one V atom on free-standing monolayer 1T-HfSe2 with one Se vacancy in the upper face, where it lands from above; r2SCAN+rVV10; QTAIM charge of V 0.44 e; m_Hirshfeld(V) 3.15 μ_B; net spin moment 3 μ_B; shortest V–Se interatomic distance 2.62 Å; shortest V–Hf interatomic distance 2.90 Å
cubic AlMo3 [Pm-3n], vanadium diffusing by the vacancy mechanism, occupying the Mo lattice site, associated with a missing Mo atom; r2SCAN meta-GGA; Bader charge on V in the most stable configuration 0.70 e; V magnetic moment in the lowest-energy configuration 0 μ_B; relaxation volume Ω_rel of the lowest-energy state -6.1 Å3; nearest vanadium-molybdenum separation in the lowest-energy state 2.43 Å; nearest vanadium-aluminum separation in the lowest-energy state 2.74 Å
orthorhombic Mo2C [Pbcn], vanadium diffusing by the vacancy mechanism, on the Mo site, paired with a V_Mo, axes a < c < b; r2SCAN meta-GGA (remark: a structure wasn't relaxed in its final electronic state); q_Bader(V) at the transition state 1.16 e; magnetic moment of V at the transition state 0 μ_B; relaxation volume at the saddle point -10.4 Å3; d_min(V-C) at the TS 2.02 Å; d_min(V-Mo) at the TS 2.53 Å
one V atom on a substrate-free 1T-PtS2 single layer with an isolated S vacancy in the upper atomic plane of S, where the adatom comes to rest after approaching the upper face; r2SCAN+rVV10; QTAIM charge of V 1.27 e; m_Hirshfeld(V) 1.38 μ_B; net spin moment 1 μ_B; shortest V–Pt interatomic distance 2.37 Å